## Ga-Sn compound Ga₅Sn (Immm)
r²SCAN results
nearest neighbours (Ga–Ga): 2.71 Å
nearest neighbours (Ga–Sn): 2.77 Å

## Tl2PdSe2 (Pbam)
r²SCAN+rVV10 results
nearest neighbours (Pd–Se): 2.49 Å
nearest neighbours (Tl–Pd): 2.91 Å